Computed values

With r²SCAN, we obtain for CuP2 [Pna21] a volume-specific absorption cross-section σ<sub>abs</sub>/V of a small sphere in H₂O (400–700 nm) of 17 μm²/μm³ and a volume-specific absorption cross-section σ<sub>abs</sub>/V of a small sphere in H₂O (700–1350 nm) of 8.9 μm²/μm³.

With r²SCAN, we obtain for Sc<sub>5</sub>CoIn<sub>4</sub> [P4/mmm, tetragonal] a volume-specific absorption cross-section σ<sub>abs</sub>/V of a small sphere in H₂O (400–700 nm) of 14 μm²/μm³ and a volume-specific absorption cross-section σ<sub>abs</sub>/V of a small sphere in H₂O (700–1350 nm) of 7.0 μm²/μm³.

Calculations on Sr<sub>2</sub>Ir<sub>4</sub>Ge<sub>3</sub>Sb [P-4m2, tetragonal] with r²SCAN yield a volume-specific absorption cross-section σ<sub>abs</sub>/V of a small sphere in H₂O (400–700 nm) of 22 μm²/μm³ and a volume-specific absorption cross-section σ<sub>abs</sub>/V of a small sphere in H₂O (700–1350 nm) of 5.3 μm²/μm³.

Calculations on Pd<sub>12</sub>Ag<sub>3</sub>Al [P4/mmm, tetragonal] with r²SCAN yield a volume-specific absorption cross-section σ<sub>abs</sub>/V of a small sphere in H₂O (400–700 nm) of 19 μm²/μm³ and a volume-specific absorption cross-section σ<sub>abs</sub>/V of a small sphere in H₂O (700–1350 nm) of 4.2 μm²/μm³.

With r²SCAN, we obtain for YAuGa [C2/m, monoclinic] a volume-specific absorption cross-section σ<sub>abs</sub>/V of a small sphere in H₂O (400–700 nm) of 21 μm²/μm³ and a volume-specific absorption cross-section σ<sub>abs</sub>/V of a small sphere in H₂O (700–1350 nm) of 5.5 μm²/μm³.

With r²SCAN+rVV10, we obtain for ordered PtTe<sub>1.5</sub>Se<sub>0.5</sub> [C2/m, monoclinic] a volume-specific absorption cross-section σ<sub>abs</sub>/V of a small sphere in H₂O (400–700 nm) of 13 μm²/μm³ and a volume-specific absorption cross-section σ<sub>abs</sub>/V of a small sphere in H₂O (700–1350 nm) of 4.0 μm²/μm³.

Calculations on Ba3Nb4O12 [Im-3m] with r²SCAN yield a volume-specific absorption cross-section σ<sub>abs</sub>/V of a small sphere in H₂O (400–700 nm) of 1.2 μm²/μm³ and a volume-specific absorption cross-section σ<sub>abs</sub>/V of a small sphere in H₂O (700–1350 nm) of 38 μm²/μm³.

With r²SCAN, we obtain for Ca3AgIn3Si2 [P-62m] a volume-specific absorption cross-section σ<sub>abs</sub>/V of a small sphere in H₂O (400–700 nm) of 14 μm²/μm³ and a volume-specific absorption cross-section σ<sub>abs</sub>/V of a small sphere in H₂O (700–1350 nm) of 3.8 μm²/μm³.

With r²SCAN+rVV10, we obtain for Cu<sub>4</sub>GaTe<sub>5</sub> [R3m, rhombohedral] a volume-specific absorption cross-section σ<sub>abs</sub>/V of a small sphere in H₂O (400–700 nm) of 18 μm²/μm³ and a volume-specific absorption cross-section σ<sub>abs</sub>/V of a small sphere in H₂O (700–1350 nm) of 21 μm²/μm³.

With r²SCAN, we obtain for Au6GaAl [I4/mmm] a volume-specific absorption cross-section σ<sub>abs</sub>/V of a small sphere in H₂O (400–700 nm) of 22 μm²/μm³ and a volume-specific absorption cross-section σ<sub>abs</sub>/V of a small sphere in H₂O (700–1350 nm) of 2.7 μm²/μm³.

With r²SCAN, we obtain for CaNiGeH [P4/nmm, tetragonal] a volume-specific absorption cross-section σ<sub>abs</sub>/V of a small sphere in H₂O (400–700 nm) of 25 μm²/μm³ and a volume-specific absorption cross-section σ<sub>abs</sub>/V of a small sphere in H₂O (700–1350 nm) of 8.0 μm²/μm³.

With r²SCAN, we obtain for Nb<sub>4</sub>InC<sub>2</sub>S [P-6m2, hexagonal] a volume-specific absorption cross-section σ<sub>abs</sub>/V of a small sphere in H₂O (400–700 nm) of 15 μm²/μm³ and a volume-specific absorption cross-section σ<sub>abs</sub>/V of a small sphere in H₂O (700–1350 nm) of 5.5 μm²/μm³.